At the DFT-PBEsol level, Ti6Mo3WAl2 (I4mm, tetragonal) shows a heat of formation of -0.2 eV atom⁻¹.
According to PBEsol+D3, Mg3ZnSi2O8 (R-3m, rhombohedral) (remark: doubtful: it includes the strain energy of another functional's geometry) has a heat of formation of -2.7 eV atom⁻¹.
At the MACE-MPA-0 (machine-learned potential) level, La2Pt2Al (Immm, orthorhombic) shows a heat of formation of -1.1 eV atom⁻¹.
At the PET-MAD-S 1.6 (machine-learned potential) level, Sr2TeH2 (I4/mmm) shows a heat of formation of -1.2 eV atom⁻¹.
According to DFT-PBEsol, YAuTe2 (R-3m, rhombohedral) has a heat of formation of -0.7 eV atom⁻¹.
According to DFT (r2SCAN), Al7PAs6 (R3m, rhombohedral) has a heat of formation of -0.6 eV atom⁻¹.
At the DFT (r2SCAN) level, PtCu2Al (F-43m, cubic) shows a heat of formation of -0.5 eV atom⁻¹.
At the DFT (LDA) level, CdHgMn2Te4 (P3m1) (remark: not the ground state) shows a heat of formation of 0.0 eV atom⁻¹.
At the PET-OMat-S (machine-learned potential) level, RuNiSi2 (P4mm, tetragonal) shows a heat of formation of -0.5 eV atom⁻¹.
According to DFT-PBEsol, Zr2AgIn (Pmm2) has a heat of formation of -0.2 eV atom⁻¹.
At the hybrid DFT (HSE06) level, VMo2 (C2/m, monoclinic) shows a heat of formation of -0.1 eV atom⁻¹.
At the DFT-PBEsol level, VMoIrAu (Pmmm, orthorhombic) shows a heat of formation of -0.1 eV atom⁻¹.
At the PET-OMat-S+D3(BJ) (machine-learned potential) level, LiRbKSb (F-43m, cubic) shows a heat of formation of -0.2 eV atom⁻¹.
According to PET-OMat-S+D3(BJ) (machine-learned potential), Ga2Al2BAs5 (R3m) has a heat of formation of -0.2 eV atom⁻¹.
At the PET-OMat-S (machine-learned potential) level, ZrPtPb (F-43m, cubic) shows a heat of formation of -0.7 eV atom⁻¹.
According to r²SCAN+D3(BJ), C3BrN (P2_1/m, monoclinic) (remark: doubtful: it relaxed to a cell whose proportions differ from the given one's by over 8%) has a heat of formation of 0.7 eV atom⁻¹.
At the WC level, TlGaPAs (R3m) (remark: doubtful: it includes the strain energy of another functional's geometry) shows a heat of formation of 0.0 eV atom⁻¹.
According to DFT (r2SCAN), ScHf3Ti2 (P-62m, hexagonal) has a heat of formation of 0.0 eV atom⁻¹.
At the vdW-DF2 level, Rb4ClBr3 (Pm-3m) shows a heat of formation of -2.1 eV atom⁻¹.
According to rVV10, HfSnPt2Se8 (P2/m, monoclinic) has a heat of formation of -0.5 eV atom⁻¹.
According to GAM, Ba2NaO3 (Immm, orthorhombic) has a heat of formation of -1.6 eV atom⁻¹.
According to SOGGA, Ca6MgCd3Ga2 (I4mm, tetragonal) has a heat of formation of -0.3 eV atom⁻¹.
At the SOGGA level, Fr2ZnH4 (I4/mmm, tetragonal) shows a heat of formation of -0.1 eV atom⁻¹.
At the hybrid DFT (HSE06) level, ZrScAg8 (P4/m, tetragonal) shows a heat of formation of -0.1 eV atom⁻¹.
At the hybrid DFT (HSE06) level, AgBO2 (C2/c, monoclinic) (remark: doubtful: it includes the strain energy of another functional's geometry) shows a heat of formation of -1.6 eV atom⁻¹.
According to r²SCAN+SOC, LiGaS2 (I-42d) has a heat of formation of -1.2 eV atom⁻¹.
According to BEEF-vdW, NbPd2 (Cmcm, orthorhombic) (remark: doubtful: it includes the strain energy of another functional's geometry) has a heat of formation of -0.3 eV atom⁻¹.
According to SevenNet-0 (machine-learned potential), MgYIr2Ge2 (P-3m1, trigonal) has a heat of formation of -0.7 eV atom⁻¹.
At the PBEsol+D3(BJ) level, Na4BaSb2 (R-3m) shows a heat of formation of -0.6 eV atom⁻¹.
According to PET-OMat-S (machine-learned potential), InGaAlAs3 (P6_3mc, hexagonal) has a heat of formation of -0.3 eV atom⁻¹.
At the DFT-PBEsol level, RaAuOF (P4/nmm, tetragonal) shows a heat of formation of -1.7 eV atom⁻¹.
At the DFT (r2SCAN) level, Pt4AlGa3Ge4 (P-43m, cubic) shows a heat of formation of -0.5 eV atom⁻¹.